Calculated properties

Y6In2N in Fm-3m / r2SCAN / C_abs/V of a small sphere in water (400–700 nm): 23 μm²/μm³ / C_abs/V of a small sphere in water (700–1350 nm): 5.7 μm²/μm³